{"compound": "KF (potassium fluoride)", "space_group": "Fm-3m", "method": "LDA", "computed electronic band gap [eV]": 6.40, "measured": "band gap = 10.7 eV (rocksalt)"}
{"compound": "YTiGe", "space_group": "P4/nmm", "system": "(001) plane strained biaxially by -2.4%", "method": "PBEsol", "computed electronic band gap [eV]": 0.00}
{"compound": "CdSnO2", "space_group": "P4mm", "method": "rev-vdW-DF2", "computed electronic band gap [eV]": 0.60}
{"compound": "KLaTe2", "space_group": "R-3m", "system": "-3% [1-100] uniaxial strain, lateral dimensions fixed", "method": "PBEsol+D3", "computed electronic band gap [eV]": 1.33}
{"compound": "Al4PAs2Sb", "space_group": "R3m", "system": "uniaxial [0001] strain of +0.5%", "method": "LDA", "computed electronic band gap [eV]": 0.36}
{"compound": "Sn3SeTe2", "space_group": "P-3m1", "method": "PBEsol", "computed electronic band gap [eV]": 0.00}
{"compound": "tetragonal LiH2N", "system": "-4.5% (110) biaxial strain, out-of-plane dimension fixed", "method": "r2SCAN", "computed electronic band gap [eV]": 4.26}
{"compound": "SnWO5", "space_group": "Pm", "system": "uniaxial [001] strain of -1.2%", "method": "PBE", "computed electronic band gap [eV]": 0.58}
{"compound": "SnTi2O6", "space_group": "C2", "system": "(001) plane strained biaxially by +1%", "method": "TPSS", "computed electronic band gap [eV]": 3.84}
{"compound": "SnF2 (stannous fluoride)", "space_group": "Fm-3m", "system": "cell parameters taken from PbF2", "method": "HSE06@PBE", "computed electronic band gap [eV]": 4.38}
{"compound": "Sn4C9Si3", "space_group": "P3m1", "method": "PBEsol", "computed electronic band gap [eV]": 0.00}
{"compound": "Ba3O2Se", "space_group": "P-3m1", "method": "GW (G₀W₀@PBE)", "computed electronic band gap [eV]": 2.72}
{"compound": "AlAs (aluminum arsenide)", "space_group": "R-3m", "system": "cell parameters taken from AlSb", "method": "PBE", "computed electronic band gap [eV]": 0.00, "measured": "unstrained AlAs (F-43m): band gap = 2.16 eV (approximate)"}
{"compound": "ZrSiO4 (zirconium silicate)", "space_group": "Pmma", "method": "PBE0@PBE", "computed electronic band gap [eV]": 6.67, "measured": "ZrSiO4 (body-centred tetragonal, I41/amd): band gap = 6.5 eV (approximate)"}
{"compound": "trigonal selenium", "method": "HSE06", "computed electronic band gap [eV]": 1.08, "measured": "band gap = 1.84 eV (gray, helical chains)"}
{"compound": "InAl3N4", "space_group": "P3m1", "system": "P = 2 GPa", "method": "PBE", "computed electronic band gap [eV]": 1.44}